Computed values

Compound & Symmetry & Case & Functional & Result \\
\hline
Cu$_3$Ba$_2$LuO$_6$ & P4/mmm, No. 123 & -0.8% isotropic strain within the (001) plane & PET-MAD-S 1.6 (machine-learned potential) & E$_{strain}$ 1.778 meV/atom; mean in-plane stress (negative in compression) -2.471 GPa \\
Mn4HgPb & P-6m2 & +1.2% biaxial strain in the (10-10) plane & SevenNet-0 (machine-learned potential) & E$_{strain}$ 1.449 meV/atom; mean in-plane stress (negative in compression) 1.081 GPa \\
ordered AlP$_{0.25}$As$_{0.5}$Sb$_{0.25}$ & Pmm2, No. 25 & under uniaxial strain of +1.6% in the [100] direction & PBE+D4 & E$_{strain}$ 1.939 meV/atom; uniaxial stress σ (positive in tension) 1.622 GPa \\
BaSrTi2O6 & I4mm & +2% biaxial strain in the (100) plane, other dimensions held & GGA-PBEsol & E$_{strain}$ 9.355 meV/atom; mean in-plane stress (negative in compression) 6.039 GPa \\
RbLaF4 & R-3m & +1.6% biaxial strain in the (0001) plane, other dimensions held & DFT-LDA & E$_{strain}$ 3.114 meV/atom; mean in-plane stress (negative in compression) 2.288 GPa \\
InZnNiSb & P3m1, No. 156 & +1% isotropic strain within the (0001) plane & SevenNet-l3i5 (machine-learned potential) & E$_{strain}$ 1.483 meV/atom; mean in-plane stress (negative in compression) 1.178 GPa \\
Ge$_3$As$_4$ & I$\bar{4}$3d, No. 220 & -0.8% isotropic strain within the (001) plane & GGA-PBEsol & E$_{strain}$ -0.191 meV/atom; mean in-plane stress (negative in compression) 0.202 GPa \\
Ge$_3$Sc$_2$Se$_3$Te$_3$ & C2/m, No. 12 & under uniaxial strain of +0.8% in the [001] direction & GGA-PBE & E$_{strain}$ 0.341 meV/atom; uniaxial stress σ (positive in tension) 0.519 GPa \\
Hg2STe & P-4m2 & +1% uniaxial strain along [001] & DFT-LDA & E$_{strain}$ 0.235 meV/atom; uniaxial stress σ (positive in tension) 0.257 GPa \\
ordered Ge$_{0.2}$Si$_{0.8}$C & I$\bar{4}$m2, No. 119 & under uniaxial strain of +2.4% in the [110] direction & r2SCAN+D3(BJ) & E$_{strain}$ 6.507 meV/atom; uniaxial stress σ (positive in tension) 8.397 GPa \\
ordered Ge$_{0.875}$Si$_{0.125}$ & P3m1, No. 156 & +2% isotropic strain within the (0001) plane & r²SCAN & E$_{strain}$ 10.09 meV/atom; mean in-plane stress (negative in compression) 3.460 GPa \\
ordered Cd$_{0.5}$Hg$_{0.5}$S & P3m1, No. 156 & -1.2% isotropic strain within the (10$\bar{1}$0) plane & PET-OMAD-S (machine-learned potential) & E$_{strain}$ 1.608 meV/atom; mean in-plane stress (negative in compression) -0.855 GPa \\
ordered In$_{0.5}$Al$_{0.5}$N & P3m1, No. 156 & +3% isotropic strain within the (0001) plane & PET-OMat-S (machine-learned potential) & E$_{strain}$ 20.15 meV/atom; mean in-plane stress (negative in compression) 7.742 GPa \\
WVN$_2$ & Pmn2$_1$, No. 31 & (001)-plane biaxial strain: +4.5%, cell clamped out of plane & PET-OMat-S (machine-learned potential) & E$_{strain}$ 60.37 meV/atom; mean in-plane stress (negative in compression) 17.10 GPa \\
nevskite (BiSe) & - & +1% isotropic strain within the (0001) plane & PET-OMAD-S+D3(BJ) (machine-learned potential) & E$_{strain}$ 0.645 meV/atom; mean in-plane stress (negative in compression) 0.371 GPa \\
ordered BaZr$_{0.5}$Ti$_{0.5}$O$_3$ & P4/mmm, No. 123 & -1.5% isotropic strain within the (001) plane & rigid-ion Morse (force field) & E$_{strain}$ 6.887 meV/atom; mean in-plane stress (negative in compression) -5.518 GPa \\